Calculated properties

- freestanding (001)-oriented HfO2 thin film 6 cation layers thick, cut from the ferroelectric orthorhombic Pca2_1 phase, P along [001], 1×2 supercell, 2 each of OH⁻ on the (+) polar surface and H⁺ on the (−) polar surface, Hf-site doping with 2 Lu plus 1 O vacancy per 52 Å² supercell, Lu in cation layer 1 counted from the (−) surface: r2SCAN on r2SCAN+rVV10 geometries (remark: the same calculation in r2SCAN+rVV10 missed its lab check) segregation energy from the film's middle (negative if favorable) -0.084 eV per Lu